HSE06 run on zinc-blende Ge0.5Si0.5 (space group F-43m, #216), substitutional gold impurity at the germanium site (Au_Ge) finished: minimum Au–Si interatomic distance in charge state -2 = 2.34 Å, Au dopant offset from the lattice site at q = -2 = 0.05 Å